Computed values

Compound & Space group & System & Method & Remark & Result \\
\hline
cubic tantalum carbide (TaC) & Fm-3m & B randomly substituted for C, 12.0 per 100 lattice sites, or 24% of the C sites, atoms at rest, averaged over directions & r2SCAN + Kubo-Greenwood on PBEsol geometries & not checked against measurements & residual resistivity 8.1 μΩ cm; residual resistivity per defect concentration 0.67 μΩ cm per % of sites \\
amorphous In-Ga-Zn oxide (In:Ga:Zn = 2:1:1) & - & O atom (bonded to 3 In and 1 Zn at 2.04 to 2.40 Å), defect-free, quenched sample 7 & HSE06 on r2SCAN geometries & such values missed their lab check; a learned potential made the glass & quadrupole coupling C_Q of ¹⁷O 2.83 MHz \\
aqueous reaction [ZrF2(OH)3(H2O)]⁻ (OC-6, S = 0) → [ZrF2(OH)3]⁻ (TBPY-5, S = 0) & - & balanced by liquid water & r2SCAN-D4/SMD//B3LYP-D4 with no outer waters & not checked against measurements & standard Gibbs energy change at 25 °C 5.5 kJ/mol \\
brookite TiO2 with 2 Ge for Ti in 8 formula units & - & one quasi-random cell, stress-free & DFT (LDA) & the same calculation in r2SCAN+rVV10 missed its lab check; these methods wrongly put other TiO2 phases below rutile; the brookite cell's phonons weren't tested & energy relative to the rutile phase -9.7 meV per formula unit \\
TaSi2 & P6222 & Ag migration by the vacancy mechanism, on Si's site, paired with a vacancy of Si, rich limits set by the pure elements or spontaneous vacancies, ignoring other compounds & PBEsol on r2SCAN geometries & the same calculation in r2SCAN missed its lab check; diffusion in real samples may be far faster & activation energy of diffusion with equilibrium vacancies (Ta-rich) 2.31 eV; activation energy of diffusion with equilibrium vacancies (Si-rich) 3.18 eV \\
Ge-substituted InAs (F-43m, 1.56% Ge occupancy on the As site, 2.8×10²⁰ cm⁻³) & - & periodic array of neutral dopants, at the undoped r2SCAN+rVV10 lattice, no spin-orbit coupling & DFT-r2SCAN & not checked against measurements & dopant scattering potential for holes (rms matrix element times cell volume, between states 0.45 Å⁻¹ apart and 0.17 eV from the band edge) 79 eV Å³ \\
amorphous In-Ga-Zn oxide (In:Ga:Zn = 1:1:4) & - & Zn atom (bonded to 4 O; 2.64 Å from the defect) at interstitial H (charge -1; as a hydroxyl; nearest metals Ga at 2.5 Å, Zn at 2.6 Å, Zn at 2.6 Å, In at 2.6 Å and Zn at 2.7 Å) & LAK on r2SCAN geometries & such values missed their lab check; a learned potential made the glass; it may ionize in a larger cell; metals trap two of the electrons, and in HSE06 such forms are almost never as stable as charge +1; the sign means little, as η is near 1 & quadrupole coupling C_Q of ⁶⁷Zn 24.3 MHz \\
brookite TiO2 with 1 Al for Ti and 1 P for Ti in 8 formula units & - & lowest arrangement found, stress-free & DFT (LDA) & the same calculation in r2SCAN+rVV10 missed its lab check; the brookite cell is partly reconstructed; these methods wrongly put other TiO2 phases below rutile; the brookite cell's phonons weren't tested & energy relative to the rutile phase -65.0 meV per formula unit \\
IrF4 adsorbed on the Al/Ir termination of IrAl(110) & - & - & RPBE//rev-vdW-DF2 & the same calculation in rev-vdW-DF2 missed its lab check on binding energies & harmonic free energy of adsorption at 10 Pa (200 °C) -2.16 eV; harmonic free energy of adsorption at 10 Pa (300 °C) -1.86 eV; harmonic free energy of adsorption at 10 Pa (400 °C) -1.58 eV \\
gas-phase EI fragmentation IrOCl4 + e⁻ → [IrOCl3]⁺ + Cl + 2e⁻ & - & - & ωB97M-V//ωB97X-D3(BJ) & not checked against measurements & thermochemical threshold energy at 0 K 11.42 eV \\
the reaction CH3CHCH2* → CH3CHCH* + H* on Si-terminated tetragonal MoSi2(112) & - & - & harmonic transition-state theory on RPBE//rev-vdW-DF2 & the surface itself rearranges & log10 of the forward rate constant in s⁻¹ (200 °C) 0.2; log10 of the forward rate constant in s⁻¹ (300 °C) 2.4; log10 of the forward rate constant in s⁻¹ (400 °C) 4.0; log10 of the backward rate constant in s⁻¹ (300 °C, per site at unit coverages) -1.9; log10 of the reaction probability per collision from the gas (300 °C) -11.6 \\
bare Cu(111) & - & reaction CoCp2 → Co(C5H5)* + C5H5* (CoCp2 = bis(cyclopentadienyl)cobalt) at a full inhibitor layer of aniline (bound by aniline → C6H6N* + ½ H2; 5.4 per nm²), 1.48 nm² cell, gas at 10 Pa & transition-state theory on optB88-vdW//r2SCAN+rVV10 & not checked against measurements; a surface atom is drawn up, over an unknown barrier; from a constrained structure, not a true saddle; with estimated vibrations & log10 of the rate constant of the reaction from the adsorbed state in s⁻¹ (250 °C) -23.1 \\
O-vacancy defect in an a-Ga-Zn-O film composition of Ga:Zn = 1:5 (atomic) & - & mean over sites & HISS & a learned potential made the glass; not checked against measurements & lowest single-hop barrier (charge +2, the vacancy moves) 0.86 eV \\
TaN (50-52) twin boundary (WC type) & - & - & DFT-r2SCAN & a lower structure may exist & shortest N-N distance 2.65 Å; shortest N-Ta distance 2.01 Å; shortest Ta-Ta distance 2.67 Å \\
gas-phase reaction TiCl3(dmae) → TiCl3 + dmae & - & dmae: 2-dimethylaminoethoxo & PBE0-D3(BJ) & - & Ti-O distance to the leaving ligand in the reactant 1.784 Å; Ti-N distance to the leaving ligand in the reactant 2.407 Å; total Wiberg-Mayer bond order to the leaving ligand 1.31; Bader charge on the leaving ligand in the reactant -0.41 e; electronic dissociation energy to unrelaxed fragments 515 kJ/mol \\
a-Al2O3 (7.2 OH/nm²) & - & reaction O-H* + MoO2Cl2 → O-MoO2Cl* + HCl at a full inhibitor layer of butylamine (bound by BuNH2 + OH* → C4H10N* + H2O; 3.6 per nm²), less one molecule per cell,, 1.11 nm² cell & HSE06-D3(BJ)//r2SCAN+rVV10 & not checked against measurements; one patch of a glass that a learned potential made; the slab has a lower form & reaction energy (from the separated reactants to the adsorbed products) -1.30 eV \\
dissociation step *CHNH → *CH + *NH on the (10-15) facet of Ru & - & - & optB88-vdW//rev-vdW-DF2 & not checked against measurements & reaction energy (each species adsorbed separately) -0.55 eV \\
clean Si0.5Ge0.5(001)-(2×1) at the in-plane lattice constant of Si (−2.0% strain) & - & reaction GeH4(g) → GeH3* + H* (dissociative adsorption) at the two atoms of one dimer (bare Si and bare Si), 2.36 nm² cell & r2SCAN+rVV10 & this method missed its lab check on barriers; one random arrangement of the alloy & activation barrier (from the adsorbed state) 0.53 eV; transition-state energy (relative to the separated reactants) -0.03 eV; reverse barrier 2.29 eV; overall barrier (largest rise from any state to a later one) 0.53 eV \\
amorphous Al2O3 on an amorphous In3GaZn2O8 substrate & - & In atom (bonded to 5 O at 2.06 to 2.31 Å and 1 F at 2.27 Å; bonded to the added F; 6.6 Å into the amorphous In3GaZn2O8 from the interface) at an O vacancy with added 2 F (charge 0; 6.6 Å into the amorphous In3GaZn2O8 from the interface) in a stack & DFT-HSE06 & one small model of the interface; includes a wider rearrangement of the stack & intrinsic-atomic-orbital (IAO) charge of In (ground state) 1.19 e \\
amorphous form of InGaZnO4 & - & O atom (bonded to 2 In and 1 Ga; 3.03 Å from the defect) at interstitial H (charge +1; as a hydroxyl; nearest metals Zn at 2.3 Å, In at 2.5 Å, In at 2.6 Å, Ga at 2.8 Å and Zn at 3.0 Å) & DFT-r2SCAN & such values missed their lab check; a learned potential made the glass & quadrupole coupling C_Q of ¹⁷O 4.98 MHz; field-gradient asymmetry η 0.42 \\
breaking of the Hf-O bond in a cluster model of HfO2, Hf(OH)3-OHf(OH)3, on reaction with HF2⁻ in the aqueous phase & - & 3 further explicit waters, etchant at 1 mol/L, a path on which the metal first binds the new group & PBE0-D3(BJ)/SMD//B3LYP-D4 & this method missed its lab check; the change with temperature is unreliable; the metal has fewer neighbors than in many solids, so may react far more easily than its film; the metal may hold too few waters; ωB97M-V's barriers on metals are below measured ones; forms with a further bridge, which can be much lower, were left out & log10 of the Eyring rate per bond in s⁻¹ (80 °C, 1 mol/L of etchant) 6.6 \\
atomistic model 2 of SiO2 on the basal planes of 4H-SiC & - & Si atom (bonded to 3 C at 1.98 to 2.00 Å; 0.0 Å from the defect's centre; 0.5 Å into the 4H-SiC from the interface at the Si face (0001) of 4H-SiC) at a Si dangling bond (backed by three C) (charge -1; 0.5 Å into the 4H-SiC from the interface at the Si face (0001) of 4H-SiC) in a stack & HSE06 ΔSCF & atoms' shifts narrowly missed their lab check; one small model of the interface; the frozen core made Si's shifts 12% too large in test molecules & core-level Si 2p binding-energy shift (relative to the mean line inside the 4H-SiC without the defect) -2.26 eV \\
C_N at the 180° (10-10) domain wall in wurtzite AlN & - & the zigzag inversion boundary IDB*, charge -1, one defect per 93 Å² of wall, wall moving held flat & r2SCAN+rVV10 & not checked against measurements; uncorrected for its images' field, which can attract the wall & barrier for the wall to step through the defect (easier direction) 2.927 eV; barrier for the wall to step through the defect (harder direction) 3.026 eV; highest overall climb for the wall to pass the defect (easier direction) 3.169 eV; highest overall climb for the wall to pass the defect (harder direction) 3.193 eV \\
TaPtTe5 & Cmcm & r2SCAN structure, axes a < b < c & r2SCAN+SOC & without dispersion, so weakly bound layers or chains may lie too far apart & mean Fermi velocity 6.30 ×10⁵ m/s \\
an isolated pair of neutral Mg and Al atoms & - & lowest electronic state found, relative to the separate atoms & scalar-relativistic ωB97M-V & not checked against measurements & interaction energy (1.4 Å apart) 12.98 eV; interaction energy (1.5 Å apart) 9.947 eV; interaction energy (1.6 Å apart) 7.600 eV; interaction energy (1.8 Å apart) 4.391 eV; interaction energy (2 Å apart) 2.217 eV; interaction energy (2.2 Å apart) 0.927 eV \\
rock-salt zirconium nitride & Fm-3m & B(N) & DFT-r2SCAN & not checked against measurements & relaxation volume 4.9 Å³; slope of the formation energy with tensile biaxial strain in the (001) plane -126 meV/%; slope of the formation energy with tensile strain under uniaxial stress along [100] -52 meV/% \\
α-cristobalite SiO2(101) slab with single (Q3) silanols at a coverage of 4.9 nm⁻² & - & O atom (in C6H19BHfN3O2; bonded to H and B; accepting an H bond from O) of the adsorbed product of the step B-O-H* + Hf(NMe2)4 → B-O-Hf(NMe2)3* + HNMe2 (earlier: BCl3 binds at O-H and loses Cl as HCl, then H2O replaces the grafted group's Cl with OH, releasing HCl (twice)), coverage 0.61 per nm² & r2SCAN+rVV10 & the product may have lower forms & bond length O-H 0.96 Å; bond length O-B 1.38 Å; hydrogen-bond length from H to its acceptor (accepted from O) 1.91 Å; height above the adsorbate-free surface's top heavy atom 1.3 Å \\
neutral Cs atom interacting with a neutral La atom in vacuum & - & lowest electronic state found, spin-unrestricted & scalar-relativistic Hartree-Fock & unlike r2SCAN's & net number of unpaired spins (1.6 Å apart) 4; net number of unpaired spins (1.8 Å apart) 2; net number of unpaired spins (2.6 Å apart) 4; net number of unpaired spins (3 Å apart) 2 \\
gaseous NbBr3 & - & name: niobium tribromide & binary-encounter-Bethe (BEB) theory on Hartree-Fock orbitals with an ωB97M-V threshold & not checked against measurements; Hartree-Fock's electronic state may differ from DFT's & electron-impact ionization rate coefficient (Maxwellian electrons, kT = 2 eV) 4.9e-16 m³/s; electron-impact ionization rate coefficient (Maxwellian electrons, kT = 3 eV) 4e-15 m³/s; electron-impact ionization rate coefficient (Maxwellian electrons, kT = 5 eV) 2.5e-14 m³/s; electron-impact ionization rate coefficient (Maxwellian electrons, kT = 10 eV) 1.2e-13 m³/s \\
the gas-phase dissociative electron attachment e⁻ + SiH3(iBu) → SiH3⁻ + iBu & - & - & PBE0-D3(BJ)//ωB97X-D3(BJ) & not checked against measurements & thermochemical threshold energy at 0 K 2.14 eV \\
W at the Rh/β-Si3N4 coincidence phase boundary, (111) plane of Rh against (0001) plane of β-Si3N4 & - & substituting for Rh 0.8 Å from the interface plane, one solute atom per 1.56 nm², matched at 25:3 surface cells, rotated by 30°, Si3N4 strained by 2% and 2% & DFT-r2SCAN & not checked against measurements; an idealized interface, with no sites tried inside the Si3N4 & segregation energy from a substitutional site in bulk Rh (negative if bound) -0.09 eV \\
amorphous In-Ga-Zn oxide (In:Ga:Zn = 4:2:3) & - & O vacancy (charge +1; the missing O was bonded to 1 In, 1 Ga and 1 Zn; nearest metals Ga at 1.9 Å, Zn at 2.3 Å, In at 2.6 Å, Zn at 3.0 Å and In at 3.5 Å) & LAK on r2SCAN geometries & not checked against measurements; a learned potential made the glass; it may ionize in a larger cell; this form is never the stable one in HSE06 & standard deviation of the whole ESR pattern from In, Ga and H hyperfine splittings 118.7 mT; standard deviation of the whole ESR pattern from In, Ga and H hyperfine splittings (without the nucleus that adds most) 15.8 mT; participation ratio of the spin (as a share of a cell of about 170 atoms) 0.027 \\